dissociative electron attachment to gas-phase SbFCl2 yielding F⁻ and SbCl2; PBE0-D3(BJ)//ωB97X-D3(BJ) (remark: not checked against measurements); thermochemical threshold at 0 K 1.26 eV
silicon, Re_Si center, spin magnetic moments of 2 and 1 μB in charge states +1 and 0, respectively; HISS (remark: such values missed their lab check); E_rel (q = +1, from the q = 0 geometry) 0.07 eV; dimensionless Huang–Rhys coupling constant S for the defect relaxing in charge state +1 from its charge 0 geometry 1.8; ħω_eff, charge state q = +1, along the +1/0 configuration coordinate 37 meV; E_rel (q = 0, from the q = +1 geometry) 0.07 eV; dimensionless Huang–Rhys coupling constant S for the defect relaxing in charge state 0 from its charge +1 geometry 1.8; ħω_eff, charge state q = 0, along the +1/0 configuration coordinate 39 meV
the gas-phase reaction Cr(acac)3 + H2O → Cr(OH)(acac)2 + Hacac, acac: acetylacetonato; r²SCAN-D4//PBE0-D3(BJ) (remark: not checked against measurements; the saddle lies below the separated products; the barrier from the reactants' complex may be much higher); apparent enthalpy barrier of the single step at 298 K, relative to infinitely separated reactants 90.7 kJ mol⁻¹
Co(CO)3(NO) adsorbate on non-crystalline HfO2 with an areal density of 6.7 OH groups per nm², molecular adsorption, coverage 0.84 nm⁻²; rev-vdW-DF2//r²SCAN+rVV10 (remark: not checked against measurements; one small patch, and a learned potential made the glass); adsorption energy, negative when adsorption is favourable -0.51 eV
(10-10) surface of LaCl3, reaction La(PMe3)* + 3 Cl* → La vacancy + LaCl3(PMe3)(g) at a top La atom (originally bonded to 8 Cl), 1.96 nm² slab cell; ωB97M-V//r²SCAN+rVV10 (remark: not checked against measurements); desorption energy of the etching product 5.54 eV
gas-phase fragmentation of the rearranged PdH2⁺ cation to PdH⁺ and atomic hydrogen; ωB97M-V//ωB97X-D3(BJ) (remark: not checked against measurements); dissociation energy at 0 K 3.11 eV
β-Si3N4(0001) with 6.0 OH and 6.0 NH per nm², reaction O-H* + Hf(MeCp)2Me(OMe) → O-Hf(MeCp)2(OMe)* + CH4 (Hf(MeCp)2Me(OMe) = methoxo(methyl)bis(methylcyclopentadienyl)hafnium), 1.50 nm² cell, gas at 10 Pa; transition-state theory on r²SCAN+rVV10 (remark: this method missed its lab check on sticking probabilities; a lower path may exist; the slab has a lower form; with estimated vibrations); log10 of the net rate per site in s⁻¹ at 150 °C, ignoring competing reactions 0.9; log10 of the net rate per site in s⁻¹ at 250 °C, ignoring competing reactions 0.4; log10 of the net rate per site in s⁻¹ at 350 °C, ignoring competing reactions 0.1; log10 of the net rate per site in s⁻¹ at 450 °C, ignoring competing reactions -0.1
combined attack of H3PO4 and H3O⁺ on a Si(OH)F2-OSiH3 cluster representing SiO2 with Si–O bond rupture in aqueous medium, reactants plus 3 explicit H2O, preformed etchant complex conc. 1 M, associative mechanism; r²SCAN-D4/SMD//B3LYP-D4 (remark: this method missed its lab check); relative Gibbs energy of the post-reaction complex (25 °C, separated reactants as zero) 32.4 kJ mol⁻¹
amorphous Al2O3 with 7.2 OH per nm², reaction O-H* + Mo(PhEt)2 → O-Mo(PhEt)(PhEt·H)* (Mo(PhEt)2 = bis(ethylbenzene)molybdenum) at a full inhibitor layer of acetylacetone (enol) (bound by Hacac + OH* → C5H7O2* + H2O; 3.6 per nm²), 1.11 nm² cell; optB88-vdW//r²SCAN+rVV10 (remark: not checked against measurements; one patch of a glass that a learned potential made; the slab has a lower form); reaction energy with the products still adsorbed, referenced to the separated reactants 2.02 eV
Al(CH3)3F(ads) → Al(CH3)3(ads) + F(ads) on Al-terminated RuAl(100); RPBE//rev-vdW-DF2; activation energy (Ea) relative to the adsorbed reactant state 0.30 eV
pristine (110) facet of Mo, ordered monolayer of the phosphonic acid C6H7O3P (R-PO(OH)2 → RPO3* + H2, R = phenyl), coverage 4.09 molecules nm⁻², 2 per surface cell; BEEF-vdW on rev-vdW-DF2 geometries (remark: not checked against measurements); per-molecule reaction energy ΔEr (from the uncoated surface and gaseous reactant, ΔEr < 0 favorable) -3.17 eV; Φ_bare 4.80 eV
gallium nitride, K_Ga center, spin magnetic moments of 0 and 1 μB in charge states +2 and +1, respectively; r²SCAN (remark: the spin is unsure; may be a broken-symmetry spin state; one charge would lose its carrier to a band; from an extrapolated curve; such values missed their lab check); E_rel (q = +2, from the q = +1 geometry) 0.42 eV; dimensionless Huang–Rhys coupling constant S for the defect relaxing in charge state +2 from its charge +1 geometry 11
α-cristobalite SiO2(101) with 4.9 Q³ silanols/nm², C atom (in C6H17HfN2O2; bonded to 3 H and N; one of 2 alike) of the adsorbed product of the step O-Hf(NEtMe)3* + H2O2 → O-Hf(NEtMe)2(OOH)* + HNEtMe (earlier: Hf(NEtMe)4 binds at O-H and loses NEtMe as HNEtMe), at a coverage of 0.61/nm²; PBEsol ΔSCF on r²SCAN+rVV10 geometries (remark: its lab check passed, but had no case like this; the product may have lower forms); binding energy Eb of the carbon 1s level with respect to the vacuum level of the surface without adsorbates (calibrated to one measured line) 290.60 eV
reaction Si(CH3)(N(C(CH3)(NCH3))(CH3))* → SiN(C(CH3)(NCH3))(CH3)* + CH3* on Ir(111); harmonic transition-state theory on rev-vdW-DF2 (remark: this method missed its lab check on barriers); log₁₀ of the forward rate constant kf (s⁻¹) at 200 °C -3.4; log₁₀ of the forward rate constant kf (s⁻¹) at 300 °C -0.5; log₁₀ of the forward rate constant kf (s⁻¹) at 400 °C 1.6; log10 of the reverse rate coefficient in s⁻¹ per surface site at 300 °C, for unit coverages of the reacting species 4.5
amorphous In-Ga-Zn oxide (In:Ga:Zn = 1:3:2), Zn atom (neighbours O at 1.91, 1.96, 1.97 and 2.11 Å; nearest metal Ga at 3.07 Å; 3.98 Å from the defect) at an O vacancy (charge +2; the missing O was bonded to 2 In, 1 Ga and 1 Zn; nearest metals Ga at 2.1 Å, In at 2.3 Å, Zn at 2.5 Å, In at 2.7 Å and Ga at 3.6 Å); LAK ΔSCF on r²SCAN geometries (remark: not checked against measurements; a learned potential made the glass; includes a lasting rearrangement of the glass; without the cell's charged background, about 0.2 eV higher per unit of positive charge); Zn 2p XPS binding energy shift vs. the mean over Zn atoms in the defect-free film -0.03 eV
copper [Fm-3m], under uniaxial compression along [111], all other stress components relaxed; RPBE (remark: not checked against measurements; in r2SCAN an instability sets in before the peak); compressive σ_ideal (Cauchy stress, first peak) 24.1 GPa; engineering compression strain ε_peak corresponding to the peak stress 16 %